Computed values

the aqueous reaction H3PO4 + Ti(NH2)3(NHTi(NH2)3) → Ti(NH2)4 + Ti(NH2)3(OP(O)(OH)2), undissociated molecules at 1 mol/L in pure water, no explicit solvent by LC-ωPBE-D3(BJ)/SMD//B3LYP-D4 (remark: checked against only a few measurements) => Gibbs energy of reaction at 25 °C -129.3 kJ/mol
HF + SiH₂(OH)(GeH₃) reaction yielding SiH₂F(OH) + GeH₄ in water, undissociated molecules at 1 mol/L in pure water, no explicit solvent by ωB97M-V/SMD//B3LYP-D4 (remark: checked against only a few measurements; the continuum hydrates HF too weakly) => Gibbs energy of reaction at 25 °C -136.2 kJ/mol, electronic energy of reaction -130.7 kJ/mol
aqueous reaction between Si(OSiH₃)₃(OP(O)(OH)₂) and H₂O that yields Si(OH)(OSiH₃)₂(OP(O)(OH)₂) plus SiH₃(OH), undissociated molecules at 1 mol/L in pure water, no explicit solvent by r2SCAN-D4/SMD//B3LYP-D4 (remark: checked against only a few measurements) => Gibbs energy of reaction at 25 °C 0.5 kJ/mol
HBr + S(GeH₃)(GeH₂OH) reaction yielding GeH₂Br(OH) + SH(GeH₃) in water, undissociated molecules at 1 mol/L in pure water, no explicit solvent by DLPNO-CCSD(T)/CBS//B3LYP-D4 plus ωB97M-V/SMD solvation (remark: checked against only a few measurements) => Gibbs energy of reaction at 25 °C -36.3 kJ/mol
the aqueous reaction SiHF(SiH3)2 + H2O → HF + SiH(OH)(SiH3)2, undissociated molecules at 1 mol/L in pure water, no explicit solvent by ωB97M-V/C-PCM//B3LYP-D4 (remark: checked against only a few measurements) => Gibbs energy of reaction at 25 °C 29.2 kJ/mol
aqueous reaction H3PO4 + Ge(OH)3(NHGe(OH)3) → P(O)(OH)2(OGe(OH)3) + Ge(OH)3(NH2), undissociated molecules at 1 mol/L in pure water, no explicit solvent by ωB97M-V/C-PCM//B3LYP-D4 (remark: checked against only a few measurements) => Gibbs energy of reaction at 25 °C -15.4 kJ/mol
HBr + In(OH)₂(NH₂)(H₂O) reaction yielding NH₃ + InBr(OH)₂(H₂O) in water, undissociated molecules at 1 mol/L in pure water, no explicit solvent by LC-ωPBE-D3(BJ)/SMD//B3LYP-D4 (remark: checked against only a few measurements) => Gibbs energy of reaction at 25 °C -62.2 kJ/mol
CH₃C(O)OOH + GeH₂F(SiH₃) reaction yielding CH₃COOH + GeHF(OH)(SiH₃) in water, undissociated molecules at 1 mol/L in pure water, no explicit solvent by r2SCAN-D4/SMD//B3LYP-D4 (remark: checked against only a few measurements) => Gibbs energy of reaction at 25 °C -369.7 kJ/mol
the aqueous reaction H2SO4 + In(OH)2(AsH2)(H2O) → S(O)2(OH)(OIn(OH)2(H2O)) + AsH3, undissociated molecules at 1 mol/L in pure water, no explicit solvent by ωB97M-V/C-PCM//B3LYP-D4 (remark: checked against only a few measurements) => Gibbs energy of reaction at 25 °C -21.4 kJ/mol
HF + GeH(GeH₃)₃ reaction yielding GeF(GeH₃)₃ + H₂ in water, undissociated molecules at 1 mol/L in pure water, no explicit solvent by LC-ωPBE-D3(BJ)/SMD//B3LYP-D4 (remark: checked against only a few measurements; the continuum hydrates HF too weakly) => Gibbs energy of reaction at 25 °C -18.0 kJ/mol
SiF₃(OSiH₃) + H₂O reaction yielding SiH₃(OH) + SiF₃(OH) in water, undissociated molecules at 1 mol/L in pure water, no explicit solvent by r2SCAN-D4/SMD//B3LYP-D4 (remark: checked against only a few measurements) => Gibbs energy of reaction at 25 °C 0.1 kJ/mol
NH₂OH + Si(OH)₃(NH₂) reaction yielding NH₃ + Si(OH)₃(ONH₂) in water, undissociated molecules at 1 mol/L in pure water, no explicit solvent by r2SCAN-D4/SMD//B3LYP-D4 (remark: checked against only a few measurements) => Gibbs energy of reaction at 25 °C -33.4 kJ/mol